Computed values

- gas-phase dissociative electron attachment e⁻ + TiCl3(NEt2) → TiCl3⁻ + NEt2: B2GP-PLYP-D3(BJ)//ωB97X-D3(BJ) (remark: not checked against measurements) thermochemical onset at 0 K 1.44 eV
- rutile TiO2 supercell (8 formula units) with 1 Al and 1 P substituting for Ti atoms, lowest arrangement found, stress-free, space group P1, the ideal rutile cell's axes a ≤ b: r²SCAN+rVV10 (remark: not checked against measurements) unit-cell dimension a 4.553 Å, b-axis lattice constant 4.617 Å, unit cell parameter c 2.932 Å, formula unit volume V_fu 30.80 Å^3, greatest deviation of any interaxial angle from 90° 1.8 °
- amorphous SiO2 with one OH group per six Si atoms (Si36O75H6 model), one H2O molecule, at one cell's bottleneck, in a ring of 7 Si and 7 O atoms, centred 2.25 Å from the nearest atom of the undisturbed glass, closest contact H to O 1.62 Å: r²SCAN+rVV10 (remark: not checked against measurements; the glass is a bond-switching model; a lower path may be missing) permeation energy barrier ΔE_perm (top of the easiest pathway through the glass, with the free gas as zero) 0.33 eV, diffusion activation energy E_D (maximum along the most favourable pathway through the glass, measured from the most stable site) 1.18 eV, zero-point energy (ZPE) correction to the energy barrier for permeation 0.13 eV
- free pair of neutral calcium and titanium atoms, lowest electronic state found, relative to the separate atoms: scalar-relativistic ωB97M-V (remark: not checked against measurements) V(r = 0.2 Å) 8468.0 eV, V(r = 0.25 Å) 5367.0 eV, V(r = 0.3 Å) 3526.2 eV, V(r = 0.35 Å) 2406.6 eV, V(r = 0.4 Å) 1686.0 eV, V(r = 0.45 Å) 1216.3 eV